[HSE06 with spin–orbit coupling] Si₁₋ₓGeₓ (x = 0.96875)–ZnS₁₋ₓTeₓ (x = 0.5) heterointerface on Ge(110) (remark: this method failed a lab check: barrier for electrons): electron barrier from the first layer into the second = 0.416 eV
[HSE06 with spin–orbit coupling] InₓAl₁₋ₓSb (x = 0.75)–AlSb heterointerface on In₀.₃₇₅Al₀.₆₂₅Sb(001): electron barrier from the first layer into the second = 0.363 eV, hole barrier from the first layer into the second = 0.343 eV, calculated first layer's gap = 0.573 eV, calculated second layer's gap = 1.280 eV
[HSE06 with spin–orbit coupling] Si₁₋ₓGeₓ (x = 0.96875)–Si₁₋ₓGeₓ (x = 0.59375) heterointerface on Si(001): electron barrier from the first layer into the second = -0.164 eV, hole barrier from the first layer into the second = 0.394 eV, calculated first layer's gap = 0.483 eV, calculated second layer's gap = 0.713 eV
[a dielectric-dependent hybrid with spin–orbit coupling] β-Al₁.₂₅In₀.₂₅Ga₀.₅O₃–β-(InₓGa₁₋ₓ)₂O₃ (x = 0.125) heterointerface on β-Ga₂O₃(001): electron barrier from the first layer into the second = -0.834 eV, calculated first layer's gap = 5.923 eV, calculated second layer's gap = 4.863 eV
[HSE06 with spin–orbit coupling] In0.0625Al0.625Ga0.3125N/GaN on ZnO(0001): electron barrier from the first layer into the second = -0.533 eV, calculated first layer's gap = 3.950 eV, calculated second layer's gap = 3.036 eV
[HSE06 with spin–orbit coupling] HgₓCd₁₋ₓS (x = 0.3125)–HgₓCd₁₋ₓS (x = 0.6875) heterointerface on InP(001): electron barrier from the first layer into the second = -0.408 eV, hole barrier from the first layer into the second = -0.254 eV, calculated first layer's gap = 1.474 eV, calculated second layer's gap = 0.813 eV
[HSE06 with spin–orbit coupling] InₓGa₁₋ₓAs (x = 0.8125)–InₓGa₁₋ₓAs (x = 0.3125) heterointerface on AlAs₀.₅₆₂₅Sb₀.₄₃₇₅(001): electron barrier from the first layer into the second = 0.147 eV, hole barrier from the first layer into the second = 0.021 eV, calculated first layer's gap = 0.423 eV, calculated second layer's gap = 0.591 eV
[HSE06 with spin–orbit coupling] AlₓGa₁₋ₓSb (x = 0.25)–InAs heterointerface on GaSb(110): electron barrier from the first layer into the second = -1.133 eV, hole barrier from the first layer into the second = 0.500 eV, calculated first layer's gap = 0.886 eV, calculated second layer's gap = 0.253 eV
[HSE06 with spin–orbit coupling] Hg₀.₅Zn₀.₃₁₂₅Mg₀.₁₈₇₅Te–Hg₀.₅Cd₀.₅S₀.₁₂₅Te₀.₈₇₅ heterointerface on CdTe(110): electron barrier from the first layer into the second = -0.300 eV, hole barrier from the first layer into the second = -0.077 eV, calculated first layer's gap = 0.667 eV, calculated second layer's gap = 0.290 eV
[HSE06 with spin–orbit coupling] InₓAl₁₋ₓAs (x = 0.5625)–In₀.₅₆₂₅Ga₀.₄₃₇₅As₀.₈₁₂₅P₀.₁₈₇₅ heterointerface on InP(001): electron barrier from the first layer into the second = -0.362 eV, hole barrier from the first layer into the second = -0.166 eV, calculated first layer's gap = 1.293 eV, calculated second layer's gap = 0.766 eV
[HSE06 with spin–orbit coupling] InₓGa₁₋ₓSb (x = 0.375)–GaSb heterointerface on GaSb(001): electron barrier from the first layer into the second = 0.132 eV, hole barrier from the first layer into the second = 0.128 eV, calculated first layer's gap = 0.329 eV, calculated second layer's gap = 0.589 eV
[a dielectric-dependent hybrid with spin–orbit coupling] β-Al0.25Ga1.75O3/β-Al0.75Ga1.25O3 on β-Al0.75Ga1.25O3(−201): electron barrier from the first layer into the second = 0.410 eV, calculated first layer's gap = 5.419 eV, calculated second layer's gap = 5.946 eV